Simulation summary

[DFT-LDA] Ga2Sb4N3As3 (Pmm2): formation energy = 0.3 eV/atom
[DFT (r2SCAN)] MnCoNiCd (F-43m): formation energy = 0.1 eV/atom
[hybrid DFT (HSE06)] Ba2LaRuO6 (R-3) (remark: not the ground state): formation energy = -2.5 eV/atom
[PET-MAD-S 1.6 (machine-learned potential)] Ti4Pd (I4/mmm): formation energy = -0.2 eV/atom
[DFT (r2SCAN)] TiMoTe4 (Pmmn) (remark: doubtful: it includes the strain energy of another functional's geometry): formation energy = -0.4 eV/atom
[vdW-DF-C09] CsBiTe2 (R3m) (remark: doubtful: it includes the strain energy of another functional's geometry): formation energy = -0.7 eV/atom
[DFT (r2SCAN)] CsKNaAs (P-3m1): formation energy = -0.5 eV/atom
[r2SCAN+rVV10] Ti3Te4 (R-3m): formation energy = -0.7 eV/atom
[PET-OMAD-S (machine-learned potential)] WAgGa2 (P4/mmm): formation energy = 0.2 eV/atom
[SevenNet-l3i5 (machine-learned potential)] Hf3In3Al2 (P-62m) (remark: doubtful: it relaxed to a cell whose proportions differ from the given one's by over 8%): formation energy = -0.2 eV/atom
[TPSS] MgCd2ZnO4 (Pm) (remark: doubtful: it includes the strain energy of another functional's geometry): formation energy = -1.5 eV/atom
[SCAN] MgLaCu2Ge2 (P-3m1) (remark: doubtful: it includes the strain energy of another functional's geometry): formation energy = -0.6 eV/atom
[hybrid DFT (HSE06)] V2TaMoSi4 (Pmm2): formation energy = -0.3 eV/atom
[vdW-DF3-opt1] Zr5TaSi4 (P4/m): formation energy = -0.9 eV/atom
[hybrid DFT (HSE06)] TiMo2Al (F-43m) (remark: doubtful: it includes the strain energy of another functional's geometry): formation energy = -0.2 eV/atom
[DFT (r2SCAN)] LaPdSi (P-6m2): formation energy = -1.0 eV/atom
[DFT (PBEsol)] MnMg3Se4 (P-42m): formation energy = -1.0 eV/atom
[DFT (r2SCAN)] Ca3Al2O6 (I4/mmm): formation energy = -3.3 eV/atom; vs experiment: Ca3Al2O6 (cubic, Pa-3): formation enthalpy -3589.5 kJ/mol (298 K)
[mBEEF] RbScPH (P63mc): formation energy = -0.8 eV/atom
[GAM] TiPtSi (F-43m): formation energy = -0.6 eV/atom
[MACE-MPA-0 (machine-learned potential)] TaAl (P-6m2): formation energy = -0.2 eV/atom; vs experiment: TaAl (phase not stated): formation enthalpy -19.2 kcal/mol (298 K)
[DFT-LDA] MgHg4SeTe4 (Imm2) (remark: doubtful: it includes the strain energy of another functional's geometry): formation energy = -0.3 eV/atom
[hybrid DFT (HSE06)] Ta3Co5 (Cmmm): formation energy = 0.2 eV/atom
[DFT (r2SCAN)] Sc2HfS4 (Cmmm): formation energy = -2.1 eV/atom